Calculated properties

1. Si (elemental silicon), C-C pair (C_Si–C_i), charge 0, spin 1, about D2d symmetry, nucleus: Si with 4 Si at 2.35 to 2.36 Å, 7.22 Å from the atom with the most spin, mean of 8 alike: PBEsol on HSE06 geometries (remark: the isotropic part lacks core polarization) ²⁹Si Fermi contact term -3.78 MHz, anisotropic ²⁹Si hyperfine constant b (A∥ = a + 2b) -0.45 MHz